Calculated properties

With PBE, we obtain for inverse perovskite Sc3AlN (on the lattice of Sc3InN) a mean density of states in a window of roughly ±0.2 eV centred on EF of 0.501 states/eV per atom, a shear modulus (VRH average) of 78.26 GPa, a Young's modulus E in the Hill approximation of 183.8 GPa, an elastic stiffness c11 of 196.2 GPa, an elastic stiffness c12 of 42.88 GPa and an elastic stiffness c44 of 79.33 GPa. Measurements on unstrained Sc3AlN (cubic, Pm-3m) find a Young's modulus of 249 GPa.
Calculations on Sr2BiTaO6 (P4/mmm) with TPSS yield a mean density of states in a window of roughly ±0.2 eV centred on EF of 0.108 states/eV per atom.
With LDA, we obtain for actinium mononitride (P63mc) (+1.5% biaxial strain in the (0001) plane, other dimensions held) a mean density of states in a window of roughly ±0.2 eV centred on EF of 0.073 states/eV per atom.
Calculations on Au2PbP2 (Cmcm) (-1.5% biaxial strain in the (010) plane) with r2SCAN yield a mean density of states in a window of roughly ±0.2 eV centred on EF of 0.317 states/eV per atom.
Calculations on Re3Mn3In2C2 (P4mm) with LDA (remark: not the ground state) yield a mean density of states in a window of roughly ±0.2 eV centred on EF of 0.973 states/eV per atom, a near-EF spin polarization of 7.51 % and a maximum site-projected spin moment of 1.755 μB.
Calculations on CaGa2Al2 (Imm2) (on the lattice of SrGa2Al2) with PBE yield a mean density of states in a window of roughly ±0.2 eV centred on EF of 0.251 states/eV per atom.
With r2SCAN, we obtain for Ru3CN2 (Amm2) (on the lattice of Ta3CN2) a mean density of states in a window of roughly ±0.2 eV centred on EF of 0.686 states/eV per atom.
Calculations on HfTiGe2 (Pmma) (-1.2% uniaxial strain along [001]) with TPSS yield a mean density of states in a window of roughly ±0.2 eV centred on EF of 0.478 states/eV per atom.
With PBE, we obtain for ordered Ta0.5Nb0.5As0.5P0.5 (Imm2) (+2% uniaxial strain along [100]) (remark: doubtful) a mean density of states in a window of roughly ±0.2 eV centred on EF of 0.149 states/eV per atom.
With LDA, we obtain for Cr3Ge2 (P-6m2) a mean density of states in a window of roughly ±0.2 eV centred on EF of 0.685 states/eV per atom, a shear modulus (VRH average) of 69.86 GPa, a Young's modulus E in the Hill approximation of 188.6 GPa, an elastic stiffness c11 of 314.2 GPa, an elastic stiffness c12 of 185.5 GPa and an elastic stiffness c13 of 127.3 GPa.
Calculations on ordered TiNiGe0.5Si1.5 (Pm) (+1% biaxial strain in the (001) plane) with r2SCAN yield a mean density of states in a window of roughly ±0.2 eV centred on EF of 0.593 states/eV per atom.
With r2SCAN+rVV10, we obtain for Nb2CAs MAX phase (P63/mmc) (+2.4% biaxial strain in the (0001) plane) a mean density of states in a window of roughly ±0.2 eV centred on EF of 0.318 states/eV per atom.
Calculations on B2 CoFe (Pm-3m) (-3% uniaxial strain along [110], other dimensions held) with PBE yield a mean density of states in a window of roughly ±0.2 eV centred on EF of 0.736 states/eV per atom, a ⟨vF⟩ of 3.408 10⁵ m/s, a near-EF spin polarization of -63.79 %, a maximum site-projected spin moment of 2.724 μB, an E_strain of 11.94 meV per atom and a uniaxial tensile stress (negative in compression) of -10.97 GPa. In the lab, unstrained CoFe (CuZn type, Pm-3m) shows an ordered moment of 3 μB (for Fe, ordered state).
With PBEsol, we obtain for Pt6PbSb (P4/mmm) (+1.5% uniaxial strain along [110], other dimensions held) a mean density of states in a window of roughly ±0.2 eV centred on EF of 0.598 states/eV per atom.
Calculations on Sr2NbPbO6 (P4/mmm) with TPSS yield a mean density of states in a window of roughly ±0.2 eV centred on EF of 0.057 states/eV per atom.
Calculations on Fe3PdN (Pm-3m) (-1.2% biaxial strain in the (001) plane) with PBE yield a mean density of states in a window of roughly ±0.2 eV centred on EF of 0.848 states/eV per atom, a near-EF spin polarization of -65.92 %, a maximum site-projected spin moment of 2.649 μB and a half-trace of the in-plane stress tensor (compression negative) of -4.365 GPa.